Simulation summary

Mg4CuAl [#97]
functional: PBEsol
V/N: 19.2 Å^3/atom